Within r²SCAN, In3GaP4 (P-43m) (at 300 K) is found to have a median free path (heat carriers) of 540 nm, a median speed (heat carriers) of 2.4 km/s and a median lifetime (heat carriers) of 200 ps.
Within r²SCAN, Dy2O3 (P-3m1) is found to have a mean phonon frequency (Dy) of 143 cm-1 and a mean phonon frequency (O) of 409 cm-1.
Within r²SCAN, Ga2AlN3 (Imm2) is found to have an elastic constant (C11) of 398 GPa, an elastic constant (C12) of 52.9 GPa, an elastic constant (C13) of 156 GPa, an elastic constant (C22) of 396 GPa, an elastic constant (C23) of 156 GPa and an elastic constant (C33) of 291 GPa.
Within r²SCAN, HfSi2O6 (C2/c) is found to have a formation energy of -3.26 eV/atom.
Within r²SCAN, LiClO4 (Pnma) (remark: has imaginary modes) is found to have a most imaginary phonon frequency of -104 cm-1, a highest phonon frequency of 1221 cm-1 and a highest longitudinal phonon frequency at gamma of 1221 cm-1.
Within r²SCAN, Zr5InPb3 (P6_3/mcm) is found to have a mean on site force constant (Zr) of 125 N/m, a mean on site force constant (In) of 154 N/m and a mean on site force constant (Pb) of 125 N/m.
Ti6O (P-31m) (at 300 K) was studied in r²SCAN, where its frequency below which heat is carried (50%) equals 127 cm-1 and its frequency below which heat is carried (90%) equals 207 cm-1.
Within r²SCAN+U, spinel Ni2GeO4 (at 600 K) is found to have a frequency below which heat is carried (50%) of 80 cm-1 and a frequency below which heat is carried (90%) of 186 cm-1.
CuZnGaSe3 (Cm) was studied in r²SCAN + spin-orbit coupling (remark: The undoped crystal's own electrons and holes change the coefficient by 10 μV/K or more up to 10¹⁸ per cm³ at 600 K and up to 10¹⁹ at 900 K, and the second set's often at heavier doping and lower temperature too. Those values, of which some even have their sign reversed, hang on the gap, and on giving electrons and holes the same relaxation time. r2SCAN usually makes a gap too narrow. HSE06 gives these bands a gap of 1.17 eV), where its undoped carriers of each sign (300 K) equals 1.7e+15 per cm³, its undoped carriers of each sign (600 K) equals 3.2e+17 per cm³ and its undoped carriers of each sign (900 K) equals 2.4e+18 per cm³.
Within r²SCAN+U and HSE06, SrMn(SeO3)2 (P2_1/c) is found to have an electronic permittivity of 2.97, an ionic permittivity of 3.92, a refractive index of 1.72, a birefringence of 0.038, a reflectance below the gap of 0.071 and an electronic polarisability of 15.1 Å³ per formula unit.
Sc2Se3 (C2/m) was studied in HSE06 + spin-orbit coupling, where its undoped conductivity over relaxation time (best conducting, 600 K) equals 3.6e-05 ×10¹⁸ per Ω m s, its undoped conductivity over relaxation time (best conducting, 900 K) equals 0.0039 ×10¹⁸ per Ω m s, its undoped conductivity over relaxation time (second, 600 K) equals 3.4e-05 ×10¹⁸ per Ω m s, its undoped conductivity over relaxation time (second, 900 K) equals 0.0037 ×10¹⁸ per Ω m s, its undoped conductivity over relaxation time (third, 600 K) equals 2.9e-05 ×10¹⁸ per Ω m s and its undoped conductivity over relaxation time (third, 900 K) equals 0.0033 ×10¹⁸ per Ω m s.
The Pt 4f core level of PtS (P42/mmc) (reference: platinum, in space group 225) was studied in r²SCAN, where its binding energy from the valence band top equals 71.85 eV, its binding energy shift equals 0.78 eV, its initial state part of the shift equals -0.42 eV and its screening part of the shift equals 1.20 eV.
Within r²SCAN+rVV10, Pr2BiN (P4/nmm) is found to have a states at Fermi level with spin-orbit coupling of 0.13 per eV per atom.
Within r²SCAN, Er3CrS6 (Pnnm) is found to have a rms displacement at 298 K (Er, a) of 0.082 Å, a rms displacement at 298 K (Er, b) of 0.081 Å, a rms displacement at 298 K (Er, c) of 0.068 Å, a rms displacement at 298 K (Cr, a) of 0.073 Å, a rms displacement at 298 K (Cr, b) of 0.071 Å and a rms displacement at 298 K (Cr, c) of 0.073 Å.
Within r²SCAN + spin-orbit coupling, electron transport in Sr3Ge2N2 (P2_1/m) (remark: The undoped crystal's own electrons and holes change the coefficient by 10 μV/K or more up to 10²¹ per cm³ at 300 K, up to 10²¹ at 600 K and up to 10²¹ at 900 K, and the second set's often at heavier doping and lower temperature too. Those values hang on the overlap, and on giving electrons and holes the same relaxation time. r2SCAN can close a real gap. HSE06 gives these bands no gap) is found to have a Seebeck coefficient at 900 K (doping 1e+18 per cm³) of -11 μV/K, a Seebeck coefficient at 900 K (doping 1e+19 per cm³) of -11 μV/K, a Seebeck coefficient at 900 K (doping 1e+20 per cm³) of -11 μV/K and a Seebeck coefficient at 900 K (doping 1e+21 per cm³) of -6 μV/K.
Zn2ScSbO6 (R3) (at 300 K) was studied in r²SCAN, where its lattice thermal conductivity within one 100 nm grain (a) equals 3.2 W/(m K), its lattice thermal conductivity within one 100 nm grain (b) equals 3.2 W/(m K) and its lattice thermal conductivity within one 100 nm grain (c) equals 3.1 W/(m K).
Within r²SCAN+rVV10, Ca4TeSe3 (P2/c) (remark: without LO-TO splitting) is found to have a highest zone-center phonon frequency of 253 cm-1.
Electron transport in La2AlN3 (C2/c) was studied in HSE06 + spin-orbit coupling, where its highest power factor over relaxation time (300 K) equals 7.0 ×10¹⁰ W/(m K² s), its highest power factor over relaxation time (600 K) equals 21 ×10¹⁰ W/(m K² s) and its highest power factor over relaxation time (900 K) equals 37 ×10¹⁰ W/(m K² s).
NaCaSiO3(OH) (P2_1) was studied in r²SCAN (remark: signs depend on the cell's orientation), where its second-harmonic coefficient (d23) equals -0.31 pm/V, its second-harmonic coefficient (d16) equals -0.24 pm/V, its second-harmonic coefficient (d22) equals 0.14 pm/V and its second-harmonic coefficient (d14) equals -0.09 pm/V.
Within r²SCAN + spin-orbit coupling, NbS2Br2 (P-1) is found to have a undoped carriers of each sign (900 K) of 1.6e+16 per cm³.
BaMoON2 (C222_1) was studied in r²SCAN + spin-orbit coupling (remark: The undoped crystal's own electrons and holes change the coefficient by 10 μV/K or more up to 10¹⁸ per cm³ at 900 K, and the second set's often at heavier doping and lower temperature too. Those values hang on the gap, and on giving electrons and holes the same relaxation time. r2SCAN usually makes a gap too narrow. HSE06 gives these bands a gap of 1.85 eV), where its undoped Seebeck coefficient (a, 600 K) equals -505 μV/K, its undoped Seebeck coefficient (a, 900 K) equals -409 μV/K, its undoped Seebeck coefficient (b, 600 K) equals -668 μV/K, its undoped Seebeck coefficient (b, 900 K) equals -469 μV/K, its undoped Seebeck coefficient (c, 600 K) equals -504 μV/K and its undoped Seebeck coefficient (c, 900 K) equals -459 μV/K.
Within r²SCAN+U, VSiO(PO4)2 (P4/ncc) is found to have a rms displacement at 298 K (O, c) of 0.109 Å and a rms displacement at 298 K (O, perpendicular to c) of 0.098 Å.
Within r²SCAN + spin-orbit coupling, hole carriers in AlVO4 (P-1) (remark: The holes are so heavy that they may hop rather than move in bands, which the calculation assumes) is found to have a Seebeck coefficient at 300 K (doping 1e+18 per cm³) of 699 μV/K, a Seebeck coefficient at 300 K (doping 1e+19 per cm³) of 500 μV/K, a Seebeck coefficient at 300 K (doping 1e+20 per cm³) of 302 μV/K and a Seebeck coefficient at 300 K (doping 1e+21 per cm³) of 106 μV/K.
Ba3Ge5 (Cmcm) was studied in r²SCAN, where its plasma energy equals 2.2 eV, its root mean square Fermi speed equals 0.36 ×10⁶ m/s, its states of both spins at Fermi level equals 0.43 per eV per atom, its electron phonon coupling lambda equals 0.49, its transport electron phonon coupling equals 0.50 and its phonon energy below which half of the transport coupling lies equals 12 meV.